Q: What does HISS+SOC give for rhombohedral ZnGa4As4S(11-20) surface (R3m) (7.9 Å film)?
A: The computed smallest direct gap is 2.363 eV.

Q: What does DFT (r2SCAN) give for the Zr_Nb defect in cubic perovskite BaNbO3 (14.3% Zr)?
A: The lattice constant a is 4.114 Å, the mean distance from the doped site to its 6 nearest neighbours is 2.103 Å and the change in volume per atom is 1.040 %.

Task: estimate the mBEEF result for the (110) surface of YLuS3 (Cmcm) (3.6 Å film) (remark: doubtful: it includes the strain energy of another functional's geometry).
Answer: surface energy 0.83 J/m2

Q: What does PET-OMAD-S (machine-learned potential) give for orthorhombic Zr4CN2 (Imma)?
A: The energy of mixing from Zr4N3 and Zr4C3 in the Cmmm structure is -7.661 meV/atom.

Q: What does DFT (r2SCAN) give for tetragonal intermetallic TiRuPtAl(110) surface (P4mm) (4.4 Å film)?
A: The mean distance to the nearest neighbour is 2.502 Å, the distance between the film's outermost nuclei is 2.332 Å and the shortest distance between two atoms is 2.429 Å.

Q: What does hybrid DFT (HSE06) give for P substituting for S (site 3 of 7) in Cd4HgZn2S7 (Cm) (1 in 21) (remark: doubtful: it includes the strain energy of another functional's geometry)?
A: The substitution energy is 2.98 eV.

Task: estimate the DFT (PBEsol) result for the Sn_i (q = 0) defect in tetragonal intermetallic Mg4In4Sn (I4/mmm) (27-atom cell, from the pure elements).
Answer: formation energy 2.07 eV

Task: estimate the DFT (r2SCAN) result for a (111)-oriented surface of cubic Hf2Co6B (hafnium cobalt boride) (Fm-3m) (17.2 Å film).
Answer: mean distance to the nearest neighbour 2.102 Å, distance between the film's outermost nuclei 15.26 Å and shortest distance between two atoms 1.941 Å

Q: What does DFT (PBEsol) give for the Sb_Sn defect in monoclinic Cu2CdSnS3Se (Cm) (1 in 4)?
A: The substitution energy is 1.22 eV.

Task: estimate the DFT (r2SCAN) result for Mg4Sc4CoNi (Cmmm) (remark: doubtful).
Answer: formation energy -0.22 eV/atom

Q: What does DFT (r2SCAN) give for rhombohedral Ta3C2 (tantalum carbide) (R-3m)?
A: The density of states within about 0.2 eV of the Fermi level is 0.268 states/eV per atom.

Q: What does DFT (PBEsol) give for InGa2Te4 (I-42m)?
A: The lowest optical phonon at the zone centre (negative if imaginary) is 18.24 cm⁻¹.